formula; symmetry; case; method; lattice thermal conductivity in its best direction at 300 K by the Boltzmann equation in HSE06 [W/(m K)]; mean lattice thermal conductivity with one isotope of each element at 300 K by the Boltzmann equation in HSE06 [W/(m K)]; share of the heat-carrying phonons' scattering that is by four-phonon collisions at 300 K by the Boltzmann equation in HSE06 [%]; free path beyond which half of the heat is carried at 300 K by the Boltzmann equation in HSE06 [nm]; lattice thermal conductivity along a at 300 K by the Boltzmann equation in HSE06 [W/(m K)]; lattice thermal conductivity along b at 300 K by the Boltzmann equation in HSE06 [W/(m K)]; experiment
2H-CuAlO2; P63/mmc; temperature: 300, grain: 20; HSE; 79.46; 61.92; 6.9; 74.2; 51.23; 51.23; CuAlO2 (delafossite, R-3m): thermal conductivity 3.5 W/(m K) (298 K, bulk material)